## YF3 (space group P63/m), O on F's site
DFT-HSE06 results
(+/2+) CTL above the VBM: 1.38 eV
(+/2+) CTL below the CBM: 9.05 eV
(0/+) CTL above the VBM: 1.92 eV
(0/+) CTL below the CBM: 8.51 eV
(-/0) CTL above the VBM: 4.23 eV
(-/0) CTL below the CBM: 6.20 eV

## In7AlP8 (space group F-43m), (110) surface, P-terminated, with In4P2 beneath, from the bulk band edges
DFT-HSE06 results
ionization potential (IP): 5.6 eV

## hexagonal strontium aluminate (space group P63), Cr on the Al site (Cr_Al), direct coordinates 0.02 0.34 0.31, Wyckoff symbol 6c
r2SCAN with HSE06 band edges results
unpaired-electron count n_unp at a net charge of +3: 0.00
unpaired-electron count n_unp at a net charge of +2: 1
unpaired-electron count n_unp at a net charge of +1: 2
unpaired-electron count n_unp at a net charge of 0: 3
unpaired-electron count n_unp at a net charge of -1: 4
unpaired-electron count n_unp at a net charge of -2: 5

## SiC, N migration by the vacancy mechanism, 3C, on C's site, paired with a vacancy of C, charge +2, unpaired electrons: 1
DFT-r2SCAN results
remark: this method missed its lab check
barrier to long-range migration in 3D: 4.55 eV

## beta-silicon nitride, Mg-Hf pair (Mg_Si–Hf_Si)
DFT-r2SCAN results
binding energy for Hf_Si[0] + Mg_Si[0] -> (Hf_Si–Mg_Si)[0] (isolated defects minus complex): -0.15 eV
binding energy for Hf_Si[0] + Mg_Si[-] -> (Hf_Si–Mg_Si)[-] (isolated defects minus complex): 0.18 eV
binding energy for Hf_Si[0] + Mg_Si[2-] -> (Hf_Si–Mg_Si)[2-] (isolated defects minus complex): 0.05 eV

## WSiO5 (space group C2/c), (001) surface, terminated by half a plane of SiO, with O beneath
DFT-r2SCAN results
surface energy γ: 1.2 J m-2

## VTeSe (space group C2/m)
r2SCAN+rVV10 results
net magnetic moment of the monolayer: 1.37 μB per formula unit
layer thickness between outermost atomic planes: 3.28 angstrom
interlayer spacing in the crystal: 6.52 angstrom
min. interlayer contact length: 3.87 angstrom

## hexagonal lanthana (space group P-3m1), vacancy-N pair (V_La–N_O)
PBE0 results
remark: the host may rearrange around N_O–v_La(0)
metastable (-/0) CTL above the VBM: 3.12 eV

## SnS0.5O1.5 (space group P42/mnm), statistically disordered mixed crystal
DFT-HSE06 results
remark: The cell didn't keep the structure that is given, since its atoms moved up to 1.2 Å from their sites, so its values are those of a distorted form
calculated band gap: 0.8 eV

## CaCuSb (space group P63/mmc), C on Sb's site
DFT-HSE06 results
(-/0) CTL above the VBM: 0.00 eV
(-/0) CTL below the CBM: 0.29 eV

## Sc0.25Mg0.75B2 (space group P6/mmm), random alloy
DFT-r2SCAN results
mean atomic volume: 10 Å^3/atom

## shandite Co3InSnS2, Br on the S site (Br_S)
r2SCAN with HSE06 band edges results
(0/+) CTL above the VBM: 0.71 eV
(0/+) CTL below the CBM: 0.01 eV